We ran r²SCAN on Ca₅Au₄Al [P4/mmm, No. 123] and found that its calculated band gap is 0.00 eV.

We ran v2-sregTM on NbSnS₂Se₂ [P3̄m1, No. 164] ((0001) biaxial strain, ε = +0.5%) and found that its calculated band gap is 0.00 eV.

We ran HSE06+D3(BJ) on CS₂ [R3̄c, No. 167] and found that its calculated band gap is 3.80 eV.

We ran DSH on KAlSeTe [Cc, No. 9] and found that its calculated band gap is 3.95 eV.

We ran LC-ωPBE on Li₃Y₃Pd₂PtSi₃ [Cm, No. 8] (Imm2-type ordering) and found that its calculated band gap is 4.75 eV.

We ran LDA on K₂CdSiTe₄ [I4̄2m, No. 121] (under biaxial strain of +3% in the (110) plane, other dimensions fixed) and found that its calculated band gap is 1.12 eV.

We ran RS-DDH on K₂NaLaF₆ [P4/mbm, No. 127] and found that its calculated band gap is 9.74 eV.

We ran HSE06+D3 on Sn₃Pt₂S₇Se₃ [P3m1, No. 156] and found that its calculated band gap is 1.12 eV.

When Fe₂Pt₄SeS₃ [Cm, No. 8] is calculated with HSE06 (remark: doubtful: the run may have ended in a false, metastable or unconverged electronic or spin state), the calculated band gap is 0.00 eV.

We ran SCAN+rVV10 on Pb₂Sn₂HgS₅ [Cm, No. 8] ((001) biaxial strain, ε = +0.5%) and found that its calculated band gap is 0.77 eV.

We ran HSE06 on ZnGa2S2TeSe [P1] and found that its calculated band gap is 2.50 eV.

We ran HSE06 on LiSbO3 [R-3c] and found that its calculated band gap is 3.79 eV.